Calculated properties

Ti2CN (Pmm2), -1.2% biaxial strain in the (100) plane by DFT (PBE) => maximum first-shell bond length around nitrogen 2.174 Å, relative change in the (100) interplanar spacing 0.377 %
monoclinic ordered GeSn1.5Si0.5N4 (Pm, monoclinic), -1.5% biaxial strain in the (100) plane by DFT (r2SCAN) => maximum first-shell bond length around nitrogen 2.101 Å, relative change in the (100) interplanar spacing 1.266 %
monoclinic ordered Ge1.5Si1.5N4 (Pm, monoclinic), +2% biaxial strain in the (010) plane by DFT (PBEsol) => maximum first-shell bond length around nitrogen 1.899 Å, relative change in the (010) interplanar spacing -0.781 %
monoclinic ordered Mg0.5Zn0.5SiN2 (Pc, monoclinic), +2.4% uniaxial strain along [010] by DFT (PBEsol) => maximum first-shell bond length around nitrogen 1.784 Å, average strain perpendicular to the loading direction -0.597 %
monoclinic ordered Sc0.5In0.125Al0.25Ga0.125N (P2/m, monoclinic), +1% uniaxial strain along [010] by DFT (PBEsol) => maximum first-shell bond length around nitrogen 2.322 Å, average strain perpendicular to the loading direction -0.209 %
orthorhombic AlBN2 (Pmmn, orthorhombic), at 3 GPa by rev-vdW-DF2 => maximum first-shell bond length around nitrogen 1.539 Å, ΔV/V_0 -5.196 %
orthorhombic InB7N8 (Amm2, orthorhombic), at 1 GPa by rev-vdW-DF2 => maximum first-shell bond length around nitrogen 1.568 Å, ΔV/V_0 -2.678 %
gamma-triphosphorus pentanitride (Imm2, orthorhombic), -2.4% biaxial strain in the (001) plane by DFT (PBEsol) => maximum first-shell bond length around nitrogen 1.720 Å, relative change in the (001) interplanar spacing 0.771 %
monoclinic GeSn2N4 (P2_1/m, monoclinic), +2% biaxial strain in the (001) plane by DFT (PBE) => maximum first-shell bond length around nitrogen 2.083 Å, relative change in the (001) interplanar spacing -2.021 %
monoclinic ordered SnGe0.5Si1.5N4 (C2, monoclinic), +1.6% biaxial strain in the (001) plane by DFT (PBE) => maximum first-shell bond length around nitrogen 2.066 Å, relative change in the (001) interplanar spacing -0.997 %
Sb3N5 (Cmcm), +1.2% uniaxial strain along [001] by DFT (PBEsol) => maximum first-shell bond length around nitrogen 2.267 Å, average strain perpendicular to the loading direction -0.311 %
triclinic ordered Si2.25Ge0.75N4 (P1, triclinic), -1.5% biaxial strain in the (100) plane by DFT (PBE) => maximum first-shell bond length around nitrogen 1.858 Å, relative change in the (100) interplanar spacing 0.906 %
monoclinic Al2Sc3YN6 (C2, monoclinic), -1% biaxial strain in the (001) plane by DFT (PBE) => maximum first-shell bond length around nitrogen 2.329 Å, relative change in the (001) interplanar spacing 0.406 %
InGaAl4N6 (Cm), -2.25% uniaxial strain along [010] by DFT (PBEsol) => maximum first-shell bond length around nitrogen 2.107 Å, average strain perpendicular to the loading direction 0.565 %
monoclinic Ti3N2O3 (Cm, monoclinic), +0.5% biaxial strain in the (010) plane by DFT (r2SCAN) => maximum first-shell bond length around nitrogen 2.136 Å, relative change in the (010) interplanar spacing -0.403 %
monoclinic In3Sc4N7 (C2/m, monoclinic), +2% uniaxial strain along [010] by DFT (PBE) => maximum first-shell bond length around nitrogen 2.348 Å, average strain perpendicular to the loading direction -0.543 %